Simulation summary

PBEsol run on Ti2WHfSi4 in Pm, +0.8% [100] uniaxial strain finished: longest Si–neighbour distance in the first coordination sphere = 2.825 Å, strain averaged over the two transverse directions = -0.226 %